Computed values

Crystal, Symmetry, Case, Theory, Result
GdGe2In4Ni, R-3m, -, PBEsol, volume 22 Å³/atom
Co2Fe8PdPt, C2/m, -, optPBE-vdW, density of states within about 0.4 eV of the Fermi level 1.033 states/eV per atom; spin polarisation near the Fermi level -38.86 %; largest spin moment on one atom 2.575 μB
Cd3Bi2S2Cl8, C2/m, -, r2SCAN+D3(BJ), volume 26 Å³/atom
Cl2NiO2Sr2, I4/mmm, magnetic moments reversed on every other (001) plane, PBEsol, magnetic moment 0.0 μB/atom